Simulation summary

Si (C2/m) (-1% uniaxial strain along [100]) was studied in HSE06, where its theoretical energy band gap equals 0.8 eV. When unstrained Si (phase not stated) is measured, the band gap is 1.12 eV (indirect, intrinsic).
MgCdGe2P3As (No. 1) was studied in LDA, where its theoretical energy band gap equals 0.9 eV.
SnGe2Pb2 (No. 8) was studied in r2SCAN, where its ΔEf equals 0.2 eV per atom.
SrCaMg4Si2Sn2 (No. 38) (on the lattice of SrCaMg4Ga2Sn2) was studied in HSE12, where its theoretical energy band gap equals 0.0 eV.
KAgZn3O4 (No. 8) (+2.4% biaxial strain in the (010) plane, other dimensions held) was studied in HSE06 (remark: without LO-TO splitting), where its highest phonon wavenumber at q = 0 (without LO–TO splitting) equals 567 cm-1.
Within r2SCAN, Ca2Sb (No. 129) (on the lattice of Y2Sb) is found to have a ρ0λ along c of 36.69 10⁻¹⁶ Ω m².
MgNbPt2 (P4/mmm) was studied in r2SCAN, where its DOS within ~0.2 eV of EF equals 0.371 states/eV per atom, its average band velocity magnitude at EF equals 6.230 10⁵ m/s, its Drude ħω_p (rms average over x, y and z) equals 5.542 eV, its free-carrier plasma energy in the ab plane equals 5.506 eV, its free-carrier plasma energy in the c direction equals 5.613 eV and its direction-averaged ρλ equals 12.86 10⁻¹⁶ Ω m².
Ga6AlBi7 (No. 160) was studied in r2SCAN, where its DOS within ~0.4 eV of EF equals 0.083 states/eV per atom.
WRuCu2 (No. 38) was studied in PBEsol, where its elastic-constant Debye temperature TD equals 382.0 K.
Within LDA, RbMgSb (No. 129) (remark: without LO-TO splitting) is found to have a highest phonon wavenumber at q = 0 (without LO–TO splitting) of 264 cm-1.
Pd6Au2CdAg3 (No. 107) was studied in SevenNet-0 (machine-learned potential), where its ΔEf equals -0.1 eV per atom.
Within PBEsol, BaAgZn2Ga (Imm2) is found to have a compression modulus of 55 GPa.